Computed values

Fe diffusing interstitially in TaSi2 (tantalum disilicide) (space group #180) was studied in r²SCAN, where its q_Bader(Fe) at the transition state equals -0.68 e, its m_Fe at the TS equals 1.72 μB, its V_rel (saddle point) equals 16.2 Å^3, its minimum Fe-Si distance at the transition state equals 2.08 angstrom and its minimum Fe-Ta distance at the transition state equals 2.37 angstrom.
Vacancy-assisted Fe migration in Al1 Sc1 (space group #221) (on Sc's site, paired with a vacancy of Sc) was studied in r²SCAN, where its q_Bader(Fe) at the transition state equals -1.05 e, its m_Fe at the TS equals 2.63 μB, its V_rel (saddle point) equals -15.3 Å^3, its minimum Fe-Al distance at the transition state equals 2.52 angstrom and its minimum Fe-Sc distance at the transition state equals 2.95 angstrom.
Fe diffusing interstitially in TaN (tantalum mononitride) (space group #189) was studied in r²SCAN, where its q_Bader(Fe) at the transition state equals -0.16 e, its m_Fe at the TS equals 0.4 μB, its V_rel (saddle point) equals 14.7 Å^3, its minimum Fe-N distance at the transition state equals 1.81 angstrom and its minimum Fe-Ta distance at the transition state equals 2.10 angstrom.